Simulation summary

According to HSE, Ca on Al's site next to La on Al's site in α-Al2O3 (space group R-3c) (charge 0, spin 1/2, about C1 symmetry, nucleus: O with 2 Al at 1.87 to 1.92 Å, 1 O at 2.14 Å, 1 La at 2.18 Å and 1 Ca at 2.24 Å, 2.14 Å from the atom with the most spin) has a p-orbital spin population in the atom's PAW sphere of 0.361 electrons.